Computed values

With r2SCAN meta-GGA, we obtain for La<sub>3</sub>Au<sub>4</sub>Zn<sub>2</sub> (No. 12) a mean La Bader volume of 22.1 Å3, a mean Au Bader volume of 27.6 Å3 and a mean Zn Bader volume of 17.7 Å3.
With r2SCAN meta-GGA, we obtain for ZnAuO<sub>2</sub> (No. 166) a mean Zn Bader volume of 8.1 Å3, a mean Au Bader volume of 18.4 Å3 and a mean O Bader volume of 11.0 Å3.
With r2SCAN meta-GGA, we obtain for Ca<sub>2</sub>Zn<sub>10</sub>Al (No. 58) a mean Ca Bader volume of 14.9 Å3, a mean Zn Bader volume of 18.8 Å3 and a mean Al Bader volume of 12.5 Å3.
Calculations on Ra<sub>3</sub>PbO<sub>4</sub> (No. 12) with r2SCAN meta-GGA yield a mean Ra Bader volume of 28.7 Å3, a mean Pb Bader volume of 26.9 Å3 and a mean O Bader volume of 17.1 Å3.
Calculations on Y<sub>2</sub>Rh<sub>4</sub>ZnGe<sub>3</sub> (No. 115) with r2SCAN meta-GGA yield a mean Y Bader volume of 15.4 Å3, a mean Rh Bader volume of 20.3 Å3, a mean Zn Bader volume of 13.4 Å3 and a mean Ge Bader volume of 16.3 Å3.
With r2SCAN meta-GGA, we obtain for Sr2PdTeO6 (C2/m) a mean Sr Bader volume of 16.3 Å3, a mean Pd Bader volume of 17.1 Å3, a mean Te Bader volume of 8.7 Å3 and a mean O Bader volume of 13.3 Å3.
Calculations on BaCuO<sub>2</sub>(O<sub>2</sub>) (No. 2) with r2SCAN meta-GGA yield a mean Ba Bader volume of 25.1 Å3, a mean Cu Bader volume of 10.5 Å3 and a mean O Bader volume of 13.5 Å3.
Calculations on Ca2Pt4GaSn3 (P-4m2) with r2SCAN meta-GGA yield a mean Ca Bader volume of 14.6 Å3, a mean Pt Bader volume of 26.8 Å3, a mean Ga Bader volume of 16.0 Å3 and a mean Sn Bader volume of 20.6 Å3.